DFT results

| Formula | Space group | Case | Functional | Remark | Result |
|---|---|---|---|---|---|
| NiPdGe | P4/nmm | dilute Ga solute | r²SCAN | it replaces Ge | enthalpy of solution at saturation -0.18 eV; volume change -0.7 Å³ per solute atom |
| SnO₀.₁₂₈S₁.₈₇₂ | P3̄m1, No. 164 | statistically disordered mixed crystal | r2SCAN+rVV10 | - | V/N 23 A^3/atom |